[LAK on r2SCAN geometries] rutile GeO2 (P42/mnm) with Ta on 4.17% of the Ge sites (1.5×10²¹ cm⁻³), periodic array of neutral dopants, at the undoped r2SCAN lattice, no spin-orbit coupling (remark: not checked against measurements): average energy of the next-to-lowest minority-spin Ta d band within the conduction band, from the valence band edge = 5.81 eV, bottom of the second-lowest minority-spin Ta d level in the conduction band above the valence band edge = 5.64 eV, top of the second-lowest minority-spin Ta d level in the conduction band above the valence band edge = 5.88 eV, fractional occupancy of the second-lowest Ta d-derived level in the conduction band, minority spin = 0.0 %, fraction on Ta of the second-lowest minority-spin Ta d level in the conduction band = 72 %